[DFT-HSE06] wurtzite AlN in P63mc, C_N–Ga_Al pair, charge 0, spin 1/2, about C1 symmetry, nucleus: Al with 3 N at 1.87 to 1.92 Å and 1 C at 1.95 Å, 1.95 Å from the atom with the most spin (remark: the isotropic part lacks core polarization): principal ²⁷Al hyperfine coupling of smallest magnitude = -8.49 MHz, intermediate-magnitude principal value of the ²⁷Al hyperfine tensor = -9.80 MHz, largest-magnitude principal value of the ²⁷Al hyperfine tensor = 11.6 MHz